DFT results

Sc4GaN5 in Immm, (010) surface, 8.9 Å film
functional: r²SCAN
specific surface energy: 1.21 J m-2

TaNb2W5 in I4/mmm, Mo substituting for Ta, 1 in 4
functional: r2SCAN+SOC
substitutional energy: 0.09 eV

Fe5Sb2As2 in Imm2
functional: r²SCAN
average distance from As to its 7 nearest neighbors: 2.603 Å

Sn₂MoNb₅ in #115
functional: PBEsol+DMFT
largest long-lived d-shell local moment in the paramagnetic state: 0.116 μB
instantaneous d-shell moment (maximum over sites): 1.783 μB
mass enhancement m*/m: 1.114

RuMoTi₂ in #123
functional: r2SCAN+D3(BJ)-ATM+SOC
electronic DOS in a window of about ±0.4 eV centered on the Fermi energy: 0.827 states/eV per atom

ZnSb2Te in R3m, I substituting for Te, 1 in 7
functional: HSE06+D3(BJ)
remark: doubtful: it includes the strain energy of another functional's geometry
substitutional energy: 0.12 eV

Ruddlesden-Popper Cd₂Rb₃Cl₇, (100) surface plane, 7.8 Å slab
functional: GGA-PBEsol
E_vac − E_CBM: 3.36 eV

TiHfGe in #139
functional: WC
electronic DOS in a window of about ±0.2 eV centered on the Fermi energy: 0.899 states/eV per atom

Al₁₉MgMo₄ in #1, dopant pair: middle
functional: r²SCAN
minimum Mg–Mg separation: 3.912 Å

Bi4SeTe5 in C2/m, (010) surface, 8.7 Å film
functional: DFT-LDA
ionization potential: 4.97 eV

MoWAs₂Br₂ in #156, point defect V(As)⁰ (next to 3 Mo), 24-atom host supercell
functional: r2SCAN+D3(BJ)
remark: doubtful: the moment doesn't fit the electron count, so bands are partly filled on this k-mesh
total spin magnetic moment of the cell: 1.126 μB
maximum local spin moment: 0.406 μB

NbTe₅ in #63, 2D form, 1-layer slab
functional: HSE06+D3(BJ)
remark: doubtful
work function: 4.16 eV

CrOF₃ in #76, vanadium-for-Cr substitution, 1-in-8 replacement
functional: DFT-LDA
total spin magnetic moment of the cell: 5.009 μB
maximum local spin moment: 1.133 μB

TaS2 in R-3m, Ru substituting for Ta, 25% Ru
functional: r2SCAN+rVV10
a-axis lattice constant: 3.360 Å
cell parameter along the c axis: 35.64 Å
mean distance between the dopant and its 6 nearest neighbours: 2.384 Å
ΔV_atom/V_atom: -1.574 %

AgScSrSSe₂ in #63, (110) surface plane, 11.5 Å slab
functional: r2SCAN+D3(BJ)-ATM
calculated band gap Eg: 1.63 eV

K2PdF4 in P4/mmm, neutral Pd vacancy, 28-atom cell
functional: GGA-PBEsol
total spin magnetic moment of the cell: 0.000 μB
maximum local spin moment: 0.188 μB